Simulation summary

* LiMg2TcN4 [Pmn21]: r²SCAN with independent particles and HSE06's gap, at 589 nm birefringence at 589 nm, if that lies below the direct gap 0.005, refractive index at 589 nm, if that lies below the direct gap 2.58
* BaGa4 [I4/mmm]: phonons alone in r²SCAN, at 300 K mean free path of electrons at 300 K in r2SCAN 10.0 nm
* NaCu2NbS4 [P-42m]: r2SCAN calculated least direct gap 2.21 eV
* FeNiBeSi [F-43m]: r2SCAN net moment 0.00 μB/atom
* Y3Ag4Si4 [Immm]: r2SCAN width of the hyperbolic range of photon energy 0.00 eV, chroma C* 1, lightness L* 74, redness a* 1, yellowness b* -1, least plasma energy over polarisations 2.08 eV
* PdTe5 [P-3m1]: r2SCAN share of sunlight that a flat surface absorbs 21 %, plasmonic quality −ε1/ε2 at 532 nm 1.47, reflectance at 532 nm 79 %, transmittance of daylight through a film 10 nm thick 19 %
* BaCd2In2 [I4/mmm]: PBEsol volume 27.8 Å³/atom
* SrPtI6 [C2/c]: r²SCAN+rVV10 net moment 0.00 μB/atom